DFT results

| formula | symmetry | functional | bulk modulus K [GPa] |
|---|---|---|---|
| Sc6Cd2N | Fm-3m | r2SCAN meta-GGA | 79 |